| Crystal | Space group | System | Functional | Theoretical bandgap energy [eV] |
|---|---|---|---|---|
| (001) intermetallic Co<sub>2</sub>Pd<sub>3</sub>Ni<sub>4</sub> surface | C2/m, No. 12 | d<sub>slab</sub> = 11.0 Å | PBEsol+DMFT | 0.00 |